Simulation summary

Within r2SCAN+rVV10, the band of the N-N stretch of NH bonded to Al and N (mixed with the skeletal bend at Al bonded to four N; one mode per cell) at the reacting site after the step N2H4(g) → N2H3* + H* (at two bonded surface atoms (bare Al and bare N)) on clean AlN(10-10) (cell area 1.2 nm²) (remark: not checked against measurements; the product may have lower forms) is found to have an infrared intensity (per cell, field normal to the surface) of 17 km/mol.

the gas-phase reaction GeH3(OtBu) → GeH2 + tBuOH was studied in ωB97M-V//PBE0-D3(BJ) (remark: not checked against measurements), where its reaction enthalpy at 298 K equals 158.7 kJ/mol, its Gibbs energy of reaction at 298 K and 1 bar equals 112 kJ/mol, its Gibbs energy of reaction at 500 K and 1 bar equals 79 kJ/mol and its Gibbs energy of reaction at 700 K and 1 bar equals 47 kJ/mol.

Within PBEsol ΔSCF on r2SCAN+rVV10 geometries, a Si atom (in Cl2HSi; bonded to H and 2 Cl, and to O of the surface) of reacted SiHCl3 (split into Cl2HSi (on O) and Cl (on Ga)) on amorphous InGaZnO4 surface with OH at an areal density of 6.9 nm⁻² (areal coverage of 0.86 per square nanometer) (remark: its lab check passed, but had no case like this; one small patch, and a learned potential made the glass; the surface is metastable, as it has a lower form; other products may be lower) is found to have a core-level Si 2p3/2 binding energy (from the vacuum level of the adsorbate-free surface, calibrated to one measured line) of 107.68 eV.

Within DFT-r2SCAN, Cu (No. 225) ((001)[110] shear loading, all other σij = 0) (remark: not checked against measurements; in r2SCAN an instability sets in before the peak) is found to have an engineering shear strain at the peak stress of 21 %.

Within r2SCAN on HSE06 geometries, the Ag interstitial (Ag_i) in low quartz (SiO2) (charge 0, spin 1/2, about C2 symmetry, nucleus: O with 2 Si at 1.60 to 1.63 Å, 3.68 Å from the atom with the most spin, mean of 2 alike) (remark: this charge is never the stable one) is found to have a quadrupole coupling eQVzz/h of ¹⁷O of -5.10 MHz and a net spin on the atom (in its Voronoi cell) of 0.010 electrons.

Within r2SCAN+rVV10, a single Ru adatom on monolayer MoS2 under 1.5% of biaxial tension (remark: this method missed its lab check on barriers) is found to have a hopping diffusion barrier in the easiest direction of 0.830 eV.

The Sc interstitial (Sc_i) in Si (charge +2, spin 1/2, about C3v symmetry, nucleus: Si with 4 Si at 2.34 to 2.48 Å and 1 Sc at 2.83 Å, 2.83 Å from the atom with the most spin, mean of 3 alike) was studied in DD-PBE0 on HSE06 geometries (remark: the isotropic part lacks core polarization), where its isotropic ²⁹Si hyperfine coupling a equals -3.69 MHz and its axial ²⁹Si hyperfine coupling b (A∥ = a + 2b) equals -7.27 MHz.

Within RPBE//rev-vdW-DF2, the transfer of the acetylacetonate ligand from adsorbed Al(CH3CH(CH2)CH3)2(acac) to the Al/Sc-terminated Al3Sc(111) surface to leave adsorbed Al(CH3CH(CH2)CH3)2 (acac: acetylacetonate) (remark: this method puts whole depositions too far uphill) is found to have a reaction energy (each species adsorbed separately) of -0.72 eV.

the gas-phase dissociative ionization e⁻ + CH2=NH → H2CN⁺ (rearranged) + H + 2 e⁻ (parent molecule: methanimine) was studied in B2GP-PLYP-D3(BJ)//ωB97X-D3(BJ) (remark: this method's mean absolute error is over its lab check's limit), where its thermochemical threshold energy at 0 K equals 10.98 eV.

Within HSE06 on r2SCAN geometries, 4H-SiC (space group P6₃mc) with 1.56% of the Si atoms replaced by B (7.6×10²⁰ cm⁻³) (neutral impurity under periodic boundary conditions, hexagonal-layer site surrounded by 4 C, site-symmetry group 3m, cell held at the undoped r2SCAN lattice, without spin-orbit coupling) (remark: not checked against measurements; another form is close in energy, and other methods may prefer it) is found to have a Fermi level below the valence band edge (undoped host with as many holes in rigid bands) of 0.139 eV and a density of states at the Fermi level (undoped host with as many holes in rigid bands) of 8.2e+21 per eV per cm³.

Interstitial Mo in monoclinic HfO2 (P21/c) (net spin 0 μB at charge 0 and 1 μB at charge -1, in a metastable form at charge 0) was studied in DD-r2SCAN, where its transition level above valence band (0/-1) equals 5.28 eV and its transition level below conduction band (0/-1) equals 1.30 eV.

ZrPdGe (No. 62) (r²SCAN geometry, b < a < c setting) was studied in r2SCAN + Boltzmann transport with a constant relaxation time (remark: this method missed its lab check on Hall coefficients for a constant mean free path; its Fermi surface is small, so slight doping could change this greatly), where its ordinary weak-field Hall coefficient at 295 K (negative if electron-like) (field along a) equals -270 ×10⁻¹⁰ m³/C, its ordinary weak-field Hall coefficient at 295 K (negative if electron-like) (field along b) equals 88.5 ×10⁻¹⁰ m³/C, its ordinary weak-field Hall coefficient at 295 K (negative if electron-like) (field along c) equals 96.6 ×10⁻¹⁰ m³/C and its ordinary weak-field Hall coefficient at 295 K (negative if electron-like) (averaged over directions) equals -28.3 ×10⁻¹⁰ m³/C.

Within DFT-r2SCAN, the θ-CuAl2 (-5 5 -6)/(-1 1 -4) 28° asymmetric GB is found to have a radius of the largest interstitial hole, to the nearest nucleus of 2.14 Å.

Within DFT-HSE06, a vacancy–C defect pair (VN–CN) in β-Si3N4 (charge -1, spin 1/2, on the N site with 3 Si at a mean 1.73 Å and the N site with 3 Si at a mean 1.74 Å, about Cs symmetry, nucleus: N with 3 Si at 1.72 to 1.78 Å, 4.55 Å from the atom with the most spin) is found to have a net p spin on the atom (in its PAW sphere) of 0.031 electrons.

Within PBEsol ΔSCF on r2SCAN+rVV10 geometries, a surface Al atom (bonded to 6 Ru and 4 Al, and to C of the adsorbate; level with the adsorbate-free surface's top heavy atom) beside intact adsorbed CH3 on pristine RuAl(110) (areal coverage of 1.00 per square nanometer) (remark: its lab check passed, but had no case like this) is found to have a core-level Al 2p3/2 binding-energy shift (relative to the substrate's own line) of 0.50 eV.

An In atom (neighbours O at 2.04, 2.05, 2.20, 2.24 and 2.34 Å; nearest metal In at 3.21 Å; 2.52 Å from the defect) at an O vacancy (charge +2; the missing O was bonded to 2 In and 2 Zn; nearest metals Zn at 2.5 Å, Zn at 2.5 Å, In at 2.5 Å, In at 3.0 Å and Zn at 3.1 Å) in non-crystalline In–Ga–Zn oxide with [In]:[Ga]:[Zn] = 2:1:3 was studied in LAK ΔSCF on r2SCAN geometries (remark: not checked against measurements; a learned potential made the glass; without the cell's charged background, about 0.2 eV higher per unit of positive charge), where its core-level In 3d binding-energy shift (relative to its element's mean in the defect-free film) equals 0.50 eV.

the aqueous cleavage of the Si-Si bond of SiH(OH)-SiH2 in the ring SiH(OH)(SiH2)4 (a cluster model of amorphous silicon) by F⁻ (3 further explicit waters, etchant at 1 mol/L, associative path) was studied in PBE0-D3(BJ)/SMD//B3LYP-D4 (remark: this method missed its lab check), where its Gibbs energy of the product complex relative to the separated reactants (25 °C) equals -46.4 kJ/mol.

Within r2SCAN+rVV10, hydroxylated rutile SnO2(110), with 4.7 terminal OH and 4.7 bridging OH per nm², after adsorbing 0.8 HCl per nm² (1.29 nm² cell) (remark: sensitive to the slab's thickness) is found to have a mean Bader charge (added H bonded to 1 O) of 0.66 e and a mean H-O bond length (added H bonded to 1 O) of 1.042 Å.

Within DD-PBE0 on HSE06 geometries, Hf at the Al position (HfAl) in alpha-Al2O3 (charge 0, spin 1/2, about C3 symmetry, nucleus: Al with 6 O at 1.86 to 2.00 Å, 2.78 Å from the atom with the most spin) is found to have a quadrupole coupling eQVzz/h of ²⁷Al of 2.32 MHz and a net spin on the atom (in its Voronoi cell) of 0.009 electrons.

Within DFT-PBEsol, the band of the bend of OH bonded to three Zn (the lower in wavenumber of 2 such; one mode per cell) at the reacting site before the step O-H* + MoO2Cl2 → O-MoO2Cl* + HCl on hydroxylated wurtzite ZnO(0001), with 5.6 bridging OH per nm² (1.1 nm² cell) (remark: not checked against measurements; the slab has an unscreened polarization field; less sure, as it couples to atoms that were held) is found to have an infrared intensity (per cell, field normal to the surface) of 0.0 km/mol.

Within ωB97M-V/SMD//B3LYP-D4 with 12 explicit outer waters and a learned potential's vibrations, the aqueous conversion of [AsCl2(OH)] (trigonal pyramidal, singlet) to [AsCl2(OH)(H2O)] (seesaw, singlet) (balanced by liquid water) (remark: not checked against measurements; unsure by about 10 kJ/mol) is found to have a standard Gibbs energy change at 25 °C of 7.0 kJ/mol.

an isolated Mn⁰–Tc⁰ atom pair (in the lowest electronic state located) was studied in scalar-relativistic r2SCAN, where its highest occupied orbital energy (1.2 Å apart) equals -3.08 eV, its highest occupied orbital energy (1.3 Å apart) equals -2.90 eV, its highest occupied orbital energy (1.4 Å apart) equals -3.01 eV, its highest occupied orbital energy (1.5 Å apart) equals -3.27 eV, its highest occupied orbital energy (1.6 Å apart) equals -3.45 eV and its highest occupied orbital energy (1.8 Å apart) equals -3.36 eV.

Within PBEsol ΔSCF on r2SCAN+rVV10 geometries, a surface W atom (bonded to 10 W, and to F of the adsorbate; level with the adsorbate-free surface's top heavy atom; one of 4 alike) beside the adsorbed product of the step MoF6 → MoF5* + F* on clean (110) surface of tungsten (areal coverage of 0.88 per square nanometer) (remark: its lab check passed, but had no case like this; the product may have lower forms) is found to have a core-level W 4f7/2 binding energy (from the Fermi level, calibrated to one measured line) of 31.43 eV and a core-level W 4f7/2 binding-energy shift (relative to the substrate's own line) of 0.04 eV.

Within DFT-r2SCAN, an isolated [110] wire in vacuum, 0.61 nm in diameter, of NbAs (No. 109) (wire stoichiometry Nb4As4, 8 atoms in the 1D unit cell) (remark: not checked against measurements; partly reconstructed from the ideal cut) is found to have an excess energy over the bulk crystal (0 K) of 0.682 eV/atom and an excess energy per nominal surface area (0 K) of 0.93 J/m².

Within r2SCAN with HSE06 band edges + a polaron self-interaction correction, Ga at the Ti position (GaTi) in rhombohedral BaTiO3 (remark: a charge may not be stable; this method missed its lab check on levels) is found to have a zero phonon line (electron capture at charge 0) of 3.40 eV, a relaxation energy (electron capture at charge 0) of 0.86 eV, a mean phonon energy (electron capture at charge 0) of 54 meV, a lower bound on the Huang Rhys factor (electron capture at charge 0) of 15.8, a classical barrier to nonradiative capture (electron capture at charge 0) of 1.89 eV and an emission width at 300 K (electron capture at charge 0) of 0.57 eV.

Y-for-Hf substitution at the (100)-plane 180° ferroelectric domain wall in o-phase (Pca2_1) Hf0.5Zr0.5O2 (wall propagation with O ions staying in their original cation tetrahedra, tetragonal pattern conserved, in-register polar layers, layer-by-layer cation alternation along the c axis, defect in charge state -1 at (0, 0, 0) of the nonpolar parent phase's cell, 1 defect per 51 Å² of domain wall) was studied in r2SCAN+rVV10 (remark: not checked against measurements; depends on the cell's width), where its barrier for the same area of wall without the defect equals 0.281 eV.

Within DFT-HSE06, the F interstitial (F_i) in Ge (most stable configuration of each charge state) is found to have a change in formation energy at a hydrostatic volume change of -1.5% (charge -1, Fermi level at the valence band top) of 43 meV, a change in formation energy at a hydrostatic volume change of +1.5% (charge -1, Fermi level at the valence band top) of -40 meV, a change in formation energy at -2% biaxial strain in the (001) plane in the most favourable orientation (charge -1, Fermi level at the valence band top) of -25 meV, a change in formation energy at +2% biaxial strain in the (001) plane in the most favourable orientation (charge -1, Fermi level at the valence band top) of -246 meV, a change in formation energy at -1% strain under uniaxial stress along [110] in the most favourable orientation (charge -1, Fermi level at the valence band top) of -51 meV and a change in formation energy at +1% strain under uniaxial stress along [110] in the most favourable orientation (charge -1, Fermi level at the valence band top) of -61 meV.

Within RPBE, a Si dangling bond (backed by three Si, a centre of the Pb family) near the interface of SiO2 on Si(110) (0.7 Å into the Si from interface 2, total charge 0, reaction: Si• + HF → Si-F + H) (remark: one path at one site in one model; the released atom ends up bonded, not free; an end point may not be fully relaxed; more than one step, with one saddle converged; not checked against measurements) is found to have a reverse barrier of 0.93 eV.

Cr at the Ga position (CrGa) in GaAs (N↑ − N↓ equivalent to 2 μB at q = +1 and 3 μB at q = 0) was studied in DFT-r2SCAN (remark: may be a broken-symmetry spin state; such barriers missed their lab check, and real ones can be far lower), where its Marcus capture barrier (electron capture at charge +1) equals 0.95 eV, its classical capture barrier from the configuration-coordinate curves (hole capture at charge 0) equals 0.00 eV and its Marcus capture barrier (hole capture at charge 0) equals 0.00 eV.

Within DLPNO-CCSD(T)/CBS//B3LYP-D4 plus ωB97M-V/SMD solvation, HF attack on a Si(CH3)(OH)2-NHSiH3 cluster representing SiCN with Si–N bond rupture in aqueous medium (with 3 extra explicit water molecules and 1 M etchant, via an associative route) (remark: this method missed its lab check; the change with temperature is unreliable; ωB97M-V's Si-N barriers are far below those from measured etch rates) is found to have a log10 of the Eyring rate per bond in s⁻¹ (80 °C, 1 mol/L of etchant) of 3.2.

Cl adatoms on the Si-terminated (011) surface of MnP-type RhSi (axes b < a < c) (surface cell area 1.58 nm²) was studied in RPBE//rev-vdW-DF2 (remark: not checked against measurements; the surface itself rearranges; at best metastable in rev-vdW-DF2; may be far too high, as forms that rebuild the surface were set aside), where its mean formation energy per adsorbate (10.7 per nm², against Cl2(g)) equals -1.16 eV and its mean formation energy per adsorbate (11.4 per nm², against Cl2(g)) equals -0.94 eV.

Within rev-vdW-DF2//r2SCAN+rVV10, the reaction [Cl]* + Ru(EtCp)2 → EtCp* + [Cl]Ru(EtCp) (Ru(EtCp)2 = bis(ethylcyclopentadienyl)ruthenium) at a full inhibitor layer of dichlorodimethylsilane (bound by SiMe2Cl2 → SiC2H6Cl* + Cl*; 1.7 per nm²), less one molecule per cell, on bare TiN(100) (1.78 nm² cell) (remark: not checked against measurements) is found to have a transition-state energy (relative to the separated reactants) of 1.10 eV, an activation barrier (from the adsorbed state) of 2.30 eV and a reaction energy (from the separated reactants to the separated products) of 2.65 eV.